Simulation summary

compound; case; theory; remark; result
pristine Ru(0001); "reaction Hf(NMe2)4 → C8H23HfN4* + H* (by C-H scission; Hf(NMe2)4 = tetrakis(dimethylamido)hafnium) at a full inhibitor layer of butanethiol (bound by BuSH → C4H9S* + ½ H2; 5.7 per nm²), less one molecule per cell,, 1.57 nm² cell"; optB88-vdW//r²SCAN+rVV10; "not checked against measurements; an unconfirmed saddle"; "transition-state energy (relative to the separated reactants) 1.40 eV; activation barrier (from the adsorbed state) 2.33 eV; shift of the transition-state energy by the inhibitor (inhibited less uninhibited surface, each at its best site) 4.13 eV"
pristine W(110); "reaction SiH(NMe2)3 → SiH(NMe2)2* + NMe2* (SiH(NMe2)3 = tris(dimethylamino)silane) at a full inhibitor layer of butanethiol (bound by BuSH → C4H9* + S* + ½ H2; 2.7 per nm²), 1.48 nm² cell"; optB88-vdW//r²SCAN+rVV10; "not checked against measurements; an unconfirmed saddle; the inhibitors move aside, over an unknown barrier"; "transition-state energy (relative to the separated reactants) 1.09 eV; activation barrier (from the adsorbed state) 2.18 eV; shift of the transition-state energy by the inhibitor (inhibited less uninhibited surface, each at its best site) 2.71 eV"
amorphous Al2O3 film surface with an areal OH density of 7.2/nm²; "reaction [C6H5N]H* + Hf(NMe2)4 → [C6H5N]Hf(NMe2)3* + HNMe2 (Hf(NMe2)4 = tetrakis(dimethylamido)hafnium) at a full inhibitor layer of aniline (bound by aniline + OH* → C6H6N* + H2O; 4.5 per nm²), 1.11 nm² cell"; optB88-vdW//r²SCAN+rVV10; "not checked against measurements; from a constrained structure, not a true saddle; one patch of a glass that a learned potential made; the slab has a lower form"; "transition-state energy (relative to the separated reactants) 4.34 eV; activation barrier (from the adsorbed state) 5.28 eV"
bare TiN(100); "reaction [C4H10O3P]* + Ru(tmm)(CO)3 → [C4H10O3P]Ru(tmm)(CO)2* + CO (Ru(tmm)(CO)3 = tricarbonyl(trimethylenemethane)ruthenium) at a full inhibitor layer of butylphosphonic acid (bound by BuPO3H2 → PC4H10O3* + ½ H2; 5.6 per nm²), 1.78 nm² cell"; r²SCAN+rVV10; "not checked against measurements; from a constrained structure, not a true saddle"; transition-state energy (relative to the separated reactants) 8.87 eV
amorphous HfO2 film surface with an areal OH density of 6.7/nm²; "reaction O-[C3H9Si]* + Hf(NMe2)4 → O-Hf(NMe2)3* + [C3H9Si]NMe2 (Hf(NMe2)4 = tetrakis(dimethylamido)hafnium) at a full inhibitor layer of (dimethylamino)trimethylsilane (bound by SiMe3(NMe2) + H* → SiC3H9* + C2H7N; 2.5 per nm²), less one molecule per cell,, 1.19 nm² cell"; ωB97M-V//r²SCAN+rVV10; "not checked against measurements; from a constrained structure, not a true saddle; one patch of a glass that a learned potential made; other bonds change too"; "transition-state energy (relative to the separated reactants) 0.38 eV; activation barrier (from the adsorbed state) 1.53 eV"
amorphous SrTiO3; reaction Ti-O + H2O → Ti-OH + H-O of one molecule with one Ti-O bond, at one 1.96 Å bond picked for a low product, with the attacked Ti bonded to 5 O, and the leaving O to 2 Ti and 1 Sr at angles of 103° and 121° to the bond; rev-vdW-DF2 on r²SCAN+rVV10 geometries; "barely checked against measurements; a learned potential made the glass; other bonds change too; probably about 0.2 eV too low, to judge by coupled cluster on molecules; the search is unsure in glasses with a metal; the attacked bond doesn't fully break"; "transition-state energy (relative to the free gas and the empty glass) 0.59 eV; activation barrier (from the molecule's lowest state beside the bond) 0.44 eV"
amorphous SiO2 film surface with an areal OH density of 4.1/nm²; "reaction O-H* + HfCp(NMe2)3 → O-Hf(C5H5)(NMe2)2* + HNMe2 (HfCp(NMe2)3 = (cyclopentadienyl)tris(dimethylamido)hafnium) at a full inhibitor layer of pivalic acid (bound by tBuCOOH + OH* → C5H9O2* + H2O; 2.8 per nm²), 1.45 nm² cell"; r²SCAN+rVV10; "not checked against measurements; a spectator ligand has slipped on or left its metal; one patch of a glass that a learned potential made; the slab has a lower form"; "transition-state energy (relative to the separated reactants) 0.45 eV; activation barrier (from the adsorbed state) 1.34 eV; shift of the transition-state energy by the inhibitor (inhibited less uninhibited surface, each at its best site) 2.04 eV; reaction energy (from the separated reactants to the adsorbed products) 0.16 eV; reaction energy (from the separated reactants to the separated products) -0.05 eV"
pristine Cu(111); "reaction [C4H9S]* + SiH3(NiPr2) → NiPr2* + [C4H9S]SiH3 (SiH3(NiPr2) = (diisopropylamino)silane) at a full inhibitor layer of butanethiol (bound by BuSH → C4H9S* + ½ H2; 6.1 per nm²), less one molecule per cell,, 1.48 nm² cell"; rev-vdW-DF2//r²SCAN+rVV10; "not checked against measurements; a surface atom is drawn up, over an unknown barrier; from a constrained structure, not a true saddle"; "transition-state energy (relative to the separated reactants) 2.94 eV; activation barrier (from the adsorbed state) 3.41 eV"
pristine Mo(110); "reaction Ru(tmm)(CO)3 → Ru(tmm)(CO)2* + CO* (Ru(tmm)(CO)3 = tricarbonyl(trimethylenemethane)ruthenium) at a full inhibitor layer of bis(dimethylamino)dimethylsilane (bound by SiMe2(NMe2)2 → SiC6H17N2* + ½ H2; 2.0 per nm²), 1.54 nm² cell"; r²SCAN+rVV10; "not checked against measurements; from a constrained structure, not a true saddle; the inhibitors move aside, over an unknown barrier; the top may be a constrained point on the way into the layer"; "transition-state energy (relative to the separated reactants) -0.14 eV; shift of the transition-state energy by the inhibitor (inhibited less uninhibited surface, each at its best site) 5.21 eV"
Cu2O(100) with 5.6 bridging OH per nm² (a model of copper's native oxide); reaction Mo(C6H6)2 → C12H11Mo* + H* (by C-H scission), 1.43 nm² cell; HSE06-D3(BJ)//r²SCAN+rVV10; "r2SCAN+rVV10 missed its lab check on barriers; a lower path may exist; a structure isn't fully relaxed"; transition-state energy (relative to the separated reactants) 0.98 eV
a-MoO3 surface (4.1 OH nm⁻²) representing the native oxide of molybdenum; "reaction O-H* + MoCl5 → O-MoCl4* + HCl at a full inhibitor layer of ethanol (bound by EtOH + OH* → C2H5O* + H2O; 3.4 per nm²), less one molecule per cell,, 1.46 nm² cell"; r²SCAN+rVV10; "not checked against measurements; a structure isn't fully relaxed; from a constrained structure, not a true saddle; its electronic state is in doubt; one patch of a glass that a learned potential made; the top may be a constrained point on the way into the layer"; "transition-state energy (relative to the separated reactants) -0.86 eV; activation barrier (from the adsorbed state) 0.76 eV; shift of the transition-state energy by the inhibitor (inhibited less uninhibited surface, each at its best site) -0.56 eV"
amorphous TiO2 film surface with an areal OH density of 4.1/nm²; "reaction O-H* + Ru(tmm)(CO)3 → O-Ru(CO)3(tmm·H)* (Ru(tmm)(CO)3 = tricarbonyl(trimethylenemethane)ruthenium) at a full inhibitor layer of butylphosphonic acid (bound by BuPO3H2 + OH* → PC4H10O3* + H2O; 3.4 per nm²), 1.46 nm² cell"; optB88-vdW//r²SCAN+rVV10; "not checked against measurements; from a constrained structure, not a true saddle; one patch of a glass that a learned potential made"; "transition-state energy (relative to the separated reactants) 5.16 eV; activation barrier (from the adsorbed state) 6.11 eV; shift of the transition-state energy by the inhibitor (inhibited less uninhibited surface, each at its best site) 5.06 eV"
amorphous Si3N4, surface groups: 4.3 NH2/nm² + 4.3 NH/nm²; "reaction Ru(dmbd)(CO)3 → Ru(dmbd)(CO)2* + CO (Ru(dmbd)(CO)3 = tricarbonyl(2,3-dimethylbutadiene)ruthenium) at a full inhibitor layer of acetic acid (bound by AcOH + NH2* → C2H3O2* + NH3; 4.3 per nm²), 1.16 nm² cell"; ωB97M-V//r²SCAN+rVV10; "not checked against measurements; a spectator ligand has slipped on or left its metal; its edge-sharing tetrahedra may be unusually reactive; one patch of a glass that a learned potential made; the slab has a lower form"; "transition-state energy (relative to the separated reactants) 1.79 eV; activation barrier (from the adsorbed state) 2.59 eV; shift of the transition-state energy by the inhibitor (inhibited less uninhibited surface, each at its best site) 0.55 eV; reaction energy (from the separated reactants to the adsorbed products) 1.59 eV"
pristine Co(0001); "reaction MoO2Cl2 → MoO2Cl* + Cl* at a full inhibitor layer of acetic acid (bound by AcOH → C2H3O2* + ½ H2; 6.8 per nm²), less one molecule per cell,, 1.47 nm² cell"; r²SCAN+rVV10; "not checked against measurements; the inhibitors move aside, over an unknown barrier"; "transition-state energy (relative to the separated reactants) -1.62 eV; activation barrier (from the adsorbed state) 0.06 eV; reaction energy (from the separated reactants to the adsorbed products) -1.93 eV"
organosilicate glass (SiCOH) with one methyl group to each Si (modelled as Si22C22O33H66); reaction Si-CH3 + HF → Si-F + CH4 of one molecule with one Si-CH3 bond, at one 1.84 Å bond picked as typical, with the attacked Si bonded to 3 O and 1 C, and the leaving C to 3 H and 1 Si at angles of 110°, 111° and 112° to the bond; PBE0-D3(BJ) on r²SCAN+rVV10 geometries; "barely checked against measurements; the glass is a bond-switching model; probably about 0.2 eV too low, to judge by coupled cluster on molecules"; "transition-state energy (relative to the free gas and the empty glass) 1.59 eV; activation barrier (from the molecule's lowest state beside the bond) 2.01 eV"
H-covered GaN(0001)-2×2 with N adatoms; "reaction Ga(CH3)3(g) + H* → Ga(CH3)2* + CH4(g) (exchange with a surface group; the molecule's C atom bonds to the surface group's H atom, and the rest of the molecule stays on the surface) at a surface N adatom, 1.05 nm² cell"; RPBE//r²SCAN+rVV10; "not checked against measurements; a lower path may exist"; "transition-state energy (relative to the separated reactants) 1.45 eV; reverse barrier (from the adsorbed products) 1.82 eV"